First-principles data

* gallium antimonate (GaSbO4) (I41md), (100)-oriented surface: HSE06, with the vacuum from r2SCAN+rVV10 ionisation energy by HSE06 9.13 eV, electron affinity by HSE06 6.22 eV
* Ca3SrO4 (Pm-3m): DD-r2SCANH with spin-orbit coupling excess of the least direct gap over the band gap by DD-r2SCANH 0.00 eV
* SnTiY2O7 (Imma): DFT-r2SCAN volume 12.2 Å³ per atom
* Pb6Rh2Cs (P4/mbm): DFT-PBE calculated band gap 0.00 eV
* Al knocked out of GaAs at +1% strain: PBE (frozen lattice) displacement threshold 7.43 eV, least electron energy that displaces 84.4 keV, energy of the Frenkel pair 6.26 eV, barrier against return 1.17 eV
* KSi2N3 (C2), non-spin-polarized: r2SCAN+rVV10 density 3.00 g/cm³, cohesive energy 5.26 eV/atom
* AgLuTe2 (R3m): r2SCAN+rVV10 formation energy -0.98 eV per atom
* 1-µm-thick GeSi layer doped at 1 × 10¹⁵ cm⁻³: PBE phonon scattering with HSE06-matched bands in an energy-diffusion equation electrons' drift velocity at breakdown 0.795 10⁷ cm/s